Compound  Case  Theory  Remark  Shift of the vacuum level by the adsorbate (relative to the adsorbate-free surface) [eV]
hydroxylated α-Al2O3(0001), with 15.3 bridging OH per nm²  adsorbed product of the step O-H* + O-Hf(NEtMe)3* → (O)2Hf(NEtMe)2* + HNEtMe (earlier: Hf(NEtMe)4 binds at O-H and loses NEtMe as HNEtMe), coverage 0.73 per nm²  r2SCAN on r2SCAN+rVV10 geometries  the product may have lower forms  0.31
(101) surface of α-cristobalite SiO2 with a single-silanol density of 4.9 nm⁻²  reacted Ti(NEtMe)4 (turned into C12H33N4Ti (with H from the slab, on O)), coverage 0.61 per nm²  r2SCAN on r2SCAN+rVV10 geometries  other products may be lower  -0.71
surface-hydroxylated m-HfO2(-111) (2.3 OH_t and 2.3 OH_br per nm²)  intact adsorbed acetic acid, coverage 0.76 per nm²  r2SCAN on r2SCAN+rVV10 geometries  at best metastable, as a reacted form is lower  -0.32
silicon (100) surface in the 2×1 reconstruction with one chlorine atom bonded to each dimer atom  intact adsorbed imidazole, coverage 0.85 per nm²  r2SCAN on r2SCAN+rVV10 geometries  a bond of the surface opens  -1.43
a-InGaZnO4 with OH coverage of 6.9 nm⁻²  adsorbed product of the step O-H* + Si(OEt)4 → O-Si(OEt)3* + EtOH, coverage 0.86 per nm²  r2SCAN on r2SCAN+rVV10 geometries  one small patch, and a learned potential made the glass; the surface is metastable, as it has a lower form; the product may have lower forms  -0.10